ordered Mg₀.₅Zn₀.₅O (P4/mmm, No. 123) was studied in PBE+D3, where its average volume per atom equals 9.7 Å3/atom.
AlMn₂As (P2₁, No. 4) was studied in PBE, where its average volume per atom equals 13.4 Å3/atom.